Computed values

At the PBEsol level, Mo2Ga2C in P63/mmc shows a magnetization M of 0.00 Bohr magnetons per atom.